Computed values

crystal	space group	case	theory	remark	electron work function [eV]	experiment
BaIrRh2In4	R-3m	(10-10) surface, 5.2 Å film	r²SCAN+SOC	-	3.6	-
(100) Ba₂S₂Se₂Ta surface	No. 139	7.2 Å film	HSE06	doubtful	3.0	-
(110) NZr₄ surface	No. 64	8.4 Å film	r²SCAN+rVV10	-	3.1	-
MoSe₄Ta	-	nanosheet	MS0	-	5.6	-
(101) CSi₄ surface	No. 141	10.4 Å film	HSE06	-	5.2	-
Y3PtPd2In3	P-62m	(10-10) surface, 19.7 Å film	r2SCAN	-	3.4	-
VP (vanadium phosphide)	No. 109	(110) slab, 13.3 Å film	PBEsol	-	4.2	-
(100) AlIn₂Sb₃ surface	No. 59	10.0 Å film	LDA	-	4.5	-
VSe2	-	I substituting for Se in a sheet, 7.14% I	PBEsol	doubtful	5.1	-
(110) AgIn₅ surface	No. 123	9.2 Å film	PBEsol	-	4.1	-
Sn2Te3	Pnma	sheet, 2 layers	rev-vdW-DF2	-	5.0	-
(110) IrMgZn surface	No. 107	17.8 Å film	MS-B86bl	-	4.3	-
(110) RuSnTiV surface	No. 216	8.9 Å film	HSE06	-	4.3	-
(110) Al₅TaTi₄ surface	No. 10	5.2 Å film	PBEsol	-	3.8	-
(110) AlLaO₆Ru₂ surface	No. 31	8.9 Å film	PBEsol	-	4.0	-
(100) Ga₅Mn₂ surface	No. 127	13.0 Å film	HSE06	-	4.0	-
(110) GaMnNiRh surface	No. 216	4.2 Å film	HSE06	-	4.3	-
(110) Pd₃V₂ surface	No. 139	7.6 Å film	r²SCAN+D3(BJ)-ATM	doubtful: the run may have ended in a false, metastable or unconverged electronic or spin state	4.4	-
(0001) Ca₄Pt₃ surface	No. 166	7.9 Å film	HSE06	-	2.5	-
(010) As₂Ca surface	No. 62	5.7 Å film	mTASK	doubtful	3.7	-
(112̄0) GaLa₄Zn₃ surface	No. 166	10.4 Å film	PBEsol	-	2.9	-
(101) Sc₃Y₄ surface	No. 139	6.8 Å film	vdW-DF	-	2.3	-
(101) CuMg₄Ni surface	No. 124	8.0 Å film	LDA	-	3.9	-
(112̄0) CoPt₃ surface	No. 166	8.2 Å film	r²SCAN+rVV10	-	5.0	-
(101̄0) Al₃Nb₂Ru surface	No. 194	13.4 Å film	MGGAC	-	4.2	-
BiMgZn	-	Pb-on-Bi substitution in a sheet, 1 in 8	PBEsol+SOC	doubtful	4.0	-
(010) MoTa₂W₄ surface	No. 8	6.7 Å film	PBEsol	-	4.8	-
(100) MgMnPd₆ surface	No. 107	5.8 Å film	PBEsol	-	4.7	-
(110) Al₃MnNi₂ surface	No. 123	5.9 Å film	r2SCAN	-	4.8	-
(110) Co₄Ni₃Ru surface	No. 25	4.1 Å film	HSE06	doubtful	4.6	-
RhPt3	R-3m	(10-10) surface, 7.9 Å film	HSE06	-	5.5	-
Ni2Si	P4/nmm	(100) surface, 8.5 Å film	LDA	-	5.0	Ni2Si (Pnma): work function = 4.94 eV